Computed values

| compound | symmetry | case | measured | functional | remark | electron effective mass [electron masses] |
|---|---|---|---|---|---|---|
| Mg<sub>5</sub>ZnO<sub>6</sub> | P-3m1 | - | - | GGA-PBE | - | 0.42 |
| cubic ZrO2 | Fm-3m | - | - | GGA-PBEsol | - | 0.80 |
| Zn<sub>2</sub>Hg<sub>2</sub>S<sub>3</sub>Se | Pmm2 | +1.6% strain applied along the [100] axis | - | GGA-PBE | doubtful: the gap is so narrow that the bands may be inverted | 0.04 |
| MgSO4 | Cmcm | +5.4% shear strain between [010] and [100] | - | GGA-PBE | - | 0.50 |
| BaSrZr<sub>2</sub>O<sub>6</sub> | P4/mmm | shear strain of +3.6% between the [100] and [001] directions | - | optB88-vdW | doubtful: the result may have an error that comes from the set-up or the analysis | 0.47 |
| Zr3Hf3N8 | Imm2 | - | - | optB88-vdW | - | 0.28 |
| AgAuS | Fddd | (001) biaxial strain, ε<sub>∥</sub> = +2.4%, ε<sub>⊥</sub> = 0 | - | GGA-PBEsol | doubtful: the gap is so narrow that the bands may be inverted | 0.18 |
| AgLiTa<sub>2</sub>O<sub>6</sub> | Cmmm | - | - | LDA | - | 0.41 |
| Zn<sub>3</sub>SiGe<sub>2</sub>N<sub>6</sub> | C2/m | - | - | GGA-PBEsol | doubtful | 0.40 |
| α-Si<sub>3</sub>N<sub>4</sub> | - | (11-20)-plane biaxial strain: +0.8% | Si3N4 (amorphous): electron mass = 0.5 m_e (film, approximate value) | GFN1-xTB (tight binding) | - | 0.87 |
| CSiO<sub>4</sub> | P-3m1 | - | - | r²SCAN | doubtful | 0.43 |
| KInS<sub>2</sub> | R-3m | lattice fixed to that of KLuS<sub>2</sub> | - | GGA-PBE | - | 0.21 |
| SnSi<sub>5</sub>C<sub>6</sub> | Cm | +0.75% strain applied along the [001] axis | - | GGA-PBE | - | 0.40 |
| CaMgSi<sub>2</sub>O<sub>6</sub> diopside | - | (001)-plane biaxial strain: +1% | - | r²SCAN | - | 0.45 |
| zinc-blende GaAs | F-43m | - | electron mass = 0.067 m_e (zinc blende, 0 K) | r²SCAN | - | 0.05 |
| ordered MoS<sub>0.5</sub>Se<sub>1.5</sub> | P-6m2 | (0001)-plane biaxial strain: -0.5% | - | GFN1-xTB (tight binding) | doubtful: it relaxed to a cell whose proportions differ from the given one's by over 8% | 1.53 |
| Mg<sub>2</sub>GeO<sub>4</sub> | P-3m1 | +1.6% strain applied along the [11-20] axis | - | GGA-PBE | - | 0.37 |
| Li<sub>4</sub>ScNbN<sub>4</sub> | P2/m | -2% strain applied along the [100] axis | - | GGA-PBEsol | - | 0.59 |
| InGa<sub>3</sub>AlAs<sub>5</sub> | C2 | C2 configuration, 50% heteroatomic pairs | - | LDA | - | 0.02 |
| Al5B2P7 | Imm2 | - | - | mBJ | - | 0.40 |
| 4H-SiC | P6<sub>3</sub>mc | (11-20)-plane biaxial strain: +0.8% | unstrained SiC (4H, P63mc): electron mass = 0.36 m_e (300 K) | GGA-PBEsol | - | 0.35 |
| SnSi4Ge5 | I-4 | +1.6% uniaxial strain along [001] | - | GLLB-SC | - | 0.27 |
| NaScZr<sub>2</sub>O<sub>6</sub> | I-42m | - | - | PW91 | doubtful | 2.14 |
| InGaAl2P4 | Pm | +1.5% [010] uniaxial strain, lateral dimensions fixed | - | GGA-PBEsol | - | 0.27 |